Ba2SrAu3 (space group P-3m1); r²SCAN; L* 71; a* value -7; yellowness (b*) 35; CIE 1976 a,b chroma 36
tetragonal LaRh2Sn2 (space group I4/mmm, #139); r²SCAN; L* 75; a* value -6; yellowness (b*) 9; CIE 1976 a,b chroma 10
orthorhombic SrMnN3 (space group Cmcm, #63); r²SCAN; L* 74; a* value -2; yellowness (b*) 11; CIE 1976 a,b chroma 11
orthorhombic Zr3Zn3Al2 (space group Cmcm, #63); r²SCAN; L* 75; a* value 2; yellowness (b*) 7; CIE 1976 a,b chroma 7
tetragonal LuNiOsSi2 (space group I-4m2, #119); r²SCAN; L* 78; a* value -2; yellowness (b*) 15; CIE 1976 a,b chroma 15
HfZr6Zn2 (space group P-1); r²SCAN; L* 81; a* value 2; yellowness (b*) 1; CIE 1976 a,b chroma 2
tetragonal Y2AgAu3Ga4 (space group P-4m2, #115); r²SCAN; L* 78; a* value -1; yellowness (b*) 8; CIE 1976 a,b chroma 8
monoclinic YAu4Zn (space group C2/m, #12); r²SCAN; L* 84; a* value 0.00; yellowness (b*) 13; CIE 1976 a,b chroma 13
WBe12 (space group I4/mmm); r²SCAN; L* 73; a* value 12; yellowness (b*) 7; CIE 1976 a,b chroma 14
orthorhombic ZrCuZn2 (space group Cmcm, #63); r²SCAN; L* 80; a* value -2; yellowness (b*) 1; CIE 1976 a,b chroma 2
rhombohedral Y2Pd6B (space group R-3m, #166); r²SCAN; L* 77; a* value 0.00; yellowness (b*) 2; CIE 1976 a,b chroma 2
tetragonal Ni4In (space group I4/m, #87); r²SCAN; L* 83; a* value 0.00; yellowness (b*) 5; CIE 1976 a,b chroma 5